{"compound": "monoclinic Ca2ZnC3N6", "space_group": "C2/m", "system": "at p = 16 GPa", "method": "HSE06+BSE", "electron–hole binding energy of the lowest direct excitonic state [eV]": 0.963, "refractive index at λ = 589 nm from the Bethe–Salpeter equation": 2.047}
{"compound": "monoclinic SrTiP2O8", "space_group": "C2/m", "method": "HSE06+BSE", "electron–hole binding energy of the lowest direct excitonic state [eV]": 1.158, "lowest bright exciton energy [eV]": 3.402, "refractive index at λ = 589 nm from the Bethe–Salpeter equation": 1.942}
{"compound": "tetragonal Ba2LaNbO6 (barium lanthanum niobium oxide)", "space_group": "I4/m", "system": "uniaxial [100] strain of -0.8%", "method": "HSE06+BSE", "remark": "doubtful", "electron–hole binding energy of the lowest direct excitonic state [eV]": 0.617, "lowest bright exciton energy [eV]": 4.271, "refractive index at λ = 589 nm from the Bethe–Salpeter equation": 2.234}
{"compound": "trigonal ScInPbI6 (scandium indium lead iodide)", "space_group": "P312", "method": "HSE06+BSE", "electron–hole binding energy of the lowest direct excitonic state [eV]": 0.469, "lowest bright exciton energy [eV]": 2.587}
{"compound": "CsRbS", "space_group": "F-43m", "method": "HSE06+BSE", "electron–hole binding energy of the lowest direct excitonic state [eV]": 0.670, "lowest bright exciton energy [eV]": 2.719, "refractive index at λ = 589 nm from the Bethe–Salpeter equation": 2.207}
{"compound": "rhombohedral Na2PbHgCl6 (sodium lead mercury chloride)", "space_group": "R3", "method": "HSE06+BSE", "electron–hole binding energy of the lowest direct excitonic state [eV]": 0.892, "lowest bright exciton energy [eV]": 2.841, "refractive index at λ = 589 nm from the Bethe–Salpeter equation": 2.215}
{"compound": "orthorhombic RbCN", "space_group": "Pmmn", "method": "HSE06+BSE", "electron–hole binding energy of the lowest direct excitonic state [eV]": 3.387, "lowest bright exciton energy [eV]": 3.756, "refractive index at λ = 589 nm from the Bethe–Salpeter equation": 1.556}
{"compound": "hexagonal LiIO3", "space_group": "P6_3", "system": "at p = 5 GPa", "method": "HSE06+BSE", "electron–hole binding energy of the lowest direct excitonic state [eV]": 0.709, "lowest bright exciton energy [eV]": 4.222, "refractive index at λ = 589 nm from the Bethe–Salpeter equation": 2.221, "experimental value": "LiIO3 (P63) at ambient pressure: refractive index = 1.86 (single crystal)"}
{"compound": "tetragonal HfZrN2O", "space_group": "I4mm", "system": "at p = 6 GPa", "method": "HSE06+BSE", "electron–hole binding energy of the lowest direct excitonic state [eV]": 0.335, "lowest bright exciton energy [eV]": 2.912, "refractive index at λ = 589 nm from the Bethe–Salpeter equation": 2.497}
{"compound": "tetragonal Na2AlGaS4 (sodium aluminum gallium sulfide)", "space_group": "I-42m", "method": "HSE06+BSE", "electron–hole binding energy of the lowest direct excitonic state [eV]": 0.473, "refractive index at λ = 589 nm from the Bethe–Salpeter equation": 2.408}
{"compound": "rhombohedral MnHfF6 (manganese hafnium fluoride)", "space_group": "R-3", "system": "with the lattice vectors of MnTiF6", "method": "HSE06+BSE", "electron–hole binding energy of the lowest direct excitonic state [eV]": 1.947, "lowest bright exciton energy [eV]": 4.656, "refractive index at λ = 589 nm from the Bethe–Salpeter equation": 1.522}
{"compound": "triclinic RbSnAlF6 (rubidium tin aluminum fluoride)", "space_group": "P1", "method": "HSE06+BSE", "electron–hole binding energy of the lowest direct excitonic state [eV]": 1.458, "lowest bright exciton energy [eV]": 4.672, "refractive index at λ = 589 nm from the Bethe–Salpeter equation": 1.728}